Crystal, Space group, Method, Volume [Å³ per atom]
Ga3AlP2Bi2, "Amm2, orthorhombic", LAK, 27.0